With rev-vdW-DF2//r²SCAN+rVV10, we obtain for the ligand transfer F* + AlCl(CH3)2 → CH3* + AlFCl(CH3), which hands CH3 to a top Al atom (originally bonded to 5 F) on α-phase AlF3(11-20) (periodic surface cell, 1.39 nm² in area) (remark: not checked against measurements) a ΔE of the deepest bound state found vs. the separated reactants of -2.74 eV and a reaction energy from the strongest-bound state located to the separated products of 2.56 eV.